When Nb₆FeRh intermetallic [No. 200] is calculated with GGA-PBEsol, the volume is 16 Å³ per atom.

We ran PBEsol+D3(BJ) on Se₂I [No. 12] (remark: doubtful: it includes the strain energy of another functional's geometry) and found that its formation energy is -0.1 eV per atom.

We ran rVV10 on Sn₆H₁₈F₂N₂Pd [No. 12] and found that its calculated band gap is 1.9 eV.

When C₂H₉N₄O₄P [No. 9] is calculated with r2SCAN+D3(BJ), the formation energy is -0.8 eV per atom.

When indium gallium phosphide (InGaP₂) [No. 156] is calculated with GGA-PBEsol, the lowest optical phonon at the zone centre (negative if imaginary) is 60.27 cm⁻¹.

We ran r2SCAN+D3(BJ) on WV2Se4Te2 [P3m1] (no spin) and found that its calculated band gap is 0.0 eV.

We ran LDA (VWN) on Mn₂Fe₅In intermetallic [No. 139] and found that its calculated band gap is 0.0 eV.

We ran GGA-PBEsol on gadolinium thallium selenide (GdTlSe₂) [No. 166] and found that its volume is 28 Å³ per atom.

We ran GGA-PBEsol on HfZrSi₂O₈ [No. 8] and found that its formation energy is -3.1 eV per atom.

We ran HSE on Hg2Cd6S7Se [P3m1] (+2% biaxial strain in the (11-20) plane, other dimensions held) and found that its calculated smallest direct gap is 1.158 eV, its energy relative to the unstrained cell is 7.350 meV/atom and its mean in-plane stress, positive in tension is 2.402 GPa.

We ran GAM on Ti₄Ru₂Fe₄Ir₂Zn₃Ga [No. 42] (pressure: 2 GPa) (remark: doubtful) and found that its density of states within about 0.4 eV of the Fermi level is 0.953 states/eV per atom, its spin polarisation near the Fermi level is -56.10 % and its largest spin moment on one atom is 2.402 μB.

We ran LDA on cesium gallium chloride (CsGaCl₃) [No. 225] and found that its calculated smallest direct gap is 1.823 eV.